Simulation summary

According to r2SCAN (our DFT code), oxygen on the (111) face of silver subjected to +5% strain has an O adsorption energy at 1/4 ML coverage of -0.555 eV and an adsorption-induced work-function shift ΔΦ at θ = 1/4 ML of 0.92 eV.
According to LDA (SIESTA, unrelaxed, minimal basis), a (10-11) grain boundary in ruthenium modeled in a 3-fold cell with carbon occupying interstice 2 and replacing the host atom at the spacious site has a resistance-area product of 0.3788 fΩ m².